- orthorhombic As2 Be2 Ca1 (space group Pnma): HSE06 calculated E<sub>g</sub> 1.06 eV
- triclinic Cs3 Se14 Sn4 Y15 (space group P-1): r²SCAN compression modulus 55 GPa
- Bi2S3 (space group R-3m): r²SCAN+D4 E<sub>form</sub> -0.42 eV per atom; vs expt.: Bi2S3 (bismuthinite, Pnma): formation enthalpy -143.1 kJ/mol
- cubic Au1 In1 Th1 (space group F-43m): r²SCANh net magnetic moment μ 0.00 Bohr magnetons per atom
- rhombohedral Bi4 Br2 Ge1 (space group R-3m): r²SCAN+D4 atomic volume 32.2 Å3/atom
- monoclinic N2 Po1 Zr2 (space group P2<sub>1</sub>/m): r²SCAN ρ<sub>calc</sub> 7.29 g/cm³, cohesive energy 6.17 eV per atom
- BeSiN2 (space group Pna21): HSE06 calculated E<sub>g</sub> 5.50 eV
- Ba2NiGe2 (space group Pbcm): r²SCAN compression modulus 38 GPa
- monoclinic Ca3 H2 Na2 O8 P2 (space group P2<sub>1</sub>/c): HSE06 calculated E<sub>g</sub> 5.67 eV
- tetragonal Ba1 Sb2 Te4 Y5 (space group P4/mmm): r²SCAN compression modulus 55 GPa
- ZnNiSi2O6 (space group C2/c): r²SCAN+U shear modulus μ 65 GPa, elastic modulus (E) 164 GPa
- tetragonal Pd1 Se3 Si1 (space group P4/mnc): r²SCAN+rVV10 net magnetic moment μ 0.00 Bohr magnetons per atom